Task: estimate the DFT-HSE06 result for a sheet of GeSe2 (on the lattice of HfSe2).
Answer: calculated minimum direct band gap 1.126 eV